At the r2SCAN+rVV10//rev-vdW-DF2 level, the reaction AlH3(N(CH3)3)* → AlH2(N(CH3)3)* + H* on Al-terminated θ-CuAl2(001) precovered with 1.1 dmap per nm² (1.83 nm² cell, dmap: 1-dimethylamino-2-propoxide) (remark: the same calculation in rev-vdW-DF2 missed its lab check on clean surfaces' barriers; the surface itself rearranges; the clean surface's cell may differ in width) shows a coverage-induced shift of the transition-state energy from its clean-surface value, both relative to the gas phase of 0.34 eV.
According to rev-vdW-DF2, the reaction CH3OH* → CH2OH* + H* on Ru(10-15) precovered with 1.8 PhEt per nm² (1.69 nm² cell, PhEt: ethylbenzene) (remark: this method missed its lab check on clean surfaces' barriers; the clean surface's cell may differ in width) has a coverage-induced shift of the transition-state energy from its clean-surface value, both relative to the gas phase of 0.45 eV.
At the RPBE//rev-vdW-DF2 level, the reaction Ni(Cp)* → Ni* + (Cp)* on Al/Ni-terminated NiAl(110) precovered with 12.8 Al per nm² (0.94 nm² cell) (remark: the barrier may be too high, as the path starts above the reactants' lowest state; the saddle is mainly another motion than the bond's breaking; it binds differently on the clean surface) shows a coverage-induced shift of the transition-state energy from its clean-surface value, both relative to the gas phase of -1.91 eV.
According to optB88-vdW//rev-vdW-DF2, the reaction MoCl5* → MoCl4* + Cl* on Mo(110) precovered with 6.2 O per nm² (1.12 nm² cell) (remark: the same calculation in rev-vdW-DF2 missed its lab check on clean surfaces' barriers; the saddle has no imaginary mode on a rigid slab; the layer rearranges into a higher form than its reference, and a lower one may exist; the clean surface's value is doubtful) has a coverage-induced shift of the transition-state energy from its clean-surface value, both relative to the gas phase of 1.14 eV.
At the optB88-vdW//rev-vdW-DF2 level, the surface reaction H₂O_ad → OH_ad + H_ad on Si-terminated MoSi₂(112) (tetragonal phase) in the presence of 7.3 coadsorbed O per nm² (slab area 1.24 × 10⁻¹⁴ cm² per cell) (remark: the same calculation in rev-vdW-DF2 missed its lab check on clean surfaces' barriers; the layer has a lower arrangement that the search missed; the barrier may be too high, as the path starts above the reactants' lowest state; the surface itself rearranges; counts from the reactant's rearranged layer; the top may be too high, as its layer is in a higher form than the reactant's; may include a further rebuilding of the surface) shows a coverage-induced shift of the transition-state energy from its clean-surface value, both relative to the gas phase of 0.02 eV.
According to optB88-vdW//rev-vdW-DF2, the dissociation of adsorbed Al(C₂H₅)₃ into adsorbed Al(C₂H₅)₂ and C₂H₅ on Al-terminated RuAl(100) with 15.8 preadsorbed O atoms per nm² (slab area 1.07 × 10⁻¹⁴ cm² per cell) (remark: the same calculation in rev-vdW-DF2 missed its lab check on clean surfaces' barriers; the surface itself rearranges; may include a further rebuilding of the surface; it binds differently on the clean surface) has a coverage-induced shift of the transition-state energy from its clean-surface value, both relative to the gas phase of -1.21 eV.
At the r2SCAN+rVV10//rev-vdW-DF2 level, the reaction O2* → 2 O* on Ir(111) precovered with 1.9 (MeCp) per nm² (slab area 1.61 × 10⁻¹⁴ cm² per cell) (remark: the same calculation in rev-vdW-DF2 missed its lab check on clean surfaces' barriers; the clean surface's cell may differ in width) shows a coverage-induced shift of the transition-state energy from its clean-surface value, both relative to the gas phase of -0.22 eV.
At the rev-vdW-DF2 level, RhCl(CO)₂* + B* → Rh(CO)₂* + BCl* on Rh(111) predosed to 23.8 B per nm² (slab area 1.01 × 10⁻¹⁴ cm² per cell) (remark: this method missed its lab check on clean surfaces' barriers; the layer has a lower arrangement that the search missed; the barrier may be too high, as the path starts above the reactants' lowest state; the surface itself rearranges; the layer rearranges into a lower form than its reference) shows a coverage-induced shift of the transition-state energy from its clean-surface value, both relative to the gas phase of 0.40 eV.
At the rev-vdW-DF2 level, the reaction Co(tmeda)Cl2* + Si* → Co(tmeda)Cl* + SiCl* on Co/Si-terminated CoSi(100) precovered with 14.1 Si per nm² (1.56 nm² cell, tmeda: tetramethylethylenediamine) (remark: this method missed its lab check on clean surfaces' barriers; the surface itself rearranges; the clean surface was searched harder than the layer; it binds differently on the clean surface; the clean surface's cell may differ in width) shows a coverage-induced shift of the transition-state energy from its clean-surface value, both relative to the gas phase of 1.97 eV.